Q: What does r2SCAN with HSE06 band edges give for Cl substituting for O (Cl_O) in ordered In1.75Ga0.25O3 (space group No. 15) (site 8f at 0.13 0.37 0.04, in the growth that favours it most)?
A: The E_form at the VBM (q = +1) is -1.10 eV and the E_form at the VBM (q = 0) is 1.54 eV.

Q: What does r2SCAN with HSE06 band edges give for F on O's site in BaSiO3 (space group R-3m) (site 18h at 0.14 0.86 0.56, in the growth that favours it most) (remark: further charges may be stable)?
A: The E_form at the VBM (q = +1) is -2.90 eV.